Task: estimate the r2SCAN with HSE06's shift result for glassy 54GeO2-46TiO2 (mol%) (remark: a learned potential made the glass).
Answer: calculated Tauc gap 4.299 eV and refractive index at 633 nm 1.941

Task: estimate the r2SCAN with HSE06's shift result for amorphous Ta53W24Si23 oxide (remark: a learned potential made the glass).
Answer: calculated Tauc gap 4.248 eV and refractive index at 633 nm 1.921

Task: estimate the r2SCAN with HSE06's shift result for glassy 67.5ZrO2-32.5Nb2O5 (mol%) (remark: a learned potential made the glass).
Answer: calculated Tauc gap 4.315 eV and refractive index at 633 nm 2.210

Q: What does r2SCAN with HSE06's shift give for amorphous As25Sn7Se68 (remark: a learned potential made the glass; this method failed a lab check: Tauc gap, between like materials)?
A: The calculated Tauc gap is 1.503 eV.

Task: estimate the r2SCAN with HSE06's shift result for glassy Sb31Ge29Te27Se13 (remark: a learned potential made the glass; this method failed a lab check: Tauc gap, between like materials).
Answer: calculated Tauc gap 0.426 eV

Task: estimate the r2SCAN with HSE06's shift result for amorphous Ta58Y34Zr8 oxide (remark: a learned potential made the glass).
Answer: calculated Tauc gap 4.891 eV and refractive index at 633 nm 2.073

Q: What does r2SCAN with HSE06's shift give for glassy 77TiO2-23BaO (mol%) (remark: a learned potential made the glass)?
A: The calculated Tauc gap is 4.330 eV and the refractive index at 633 nm is 2.184.

Task: estimate the r2SCAN with HSE06's shift result for glassy 66SiO2-29.3MgO-4.7B2O3 (mol%) (remark: a learned potential made the glass).
Answer: calculated Tauc gap 6.449 eV and refractive index at 633 nm 1.549